DFT results

1. Ru(0001) (clean surface), reaction HfI4 → HfI3* + I* at a full inhibitor layer of butanal (bound by butanal → C4H7O* + ½ H2; 3.8 per nm²), lateral cell area: 1.57 nm²: r2SCAN+rVV10 (remark: not checked against measurements; the inhibitors move aside, over an unknown barrier) reaction energy (from the separated reactants to the adsorbed products) -2.63 eV